compound, space group, case, method, result
monoclinic NaOH(010) surface, -, 15.2 Å film, PBE+D4, conduction band minimum below the vacuum level 1.48 eV
TiPt3SSe7, Pm, "neutral V_Pt (next to 2 S and 4 Se), 24-atom cell", r²SCAN+rVV10, density of states within about 0.4 eV of the Fermi energy 0.319 states/eV per atom
4H-Ge, P63/mmc, "(0001) surface, 13.4 Å film, hydrogen-capped", DFT-PBEsol, conduction band minimum below the vacuum level 4.04 eV
HfZrS4, P2/m, -, PBE+D3(BJ), E_f -1.70 eV atom⁻¹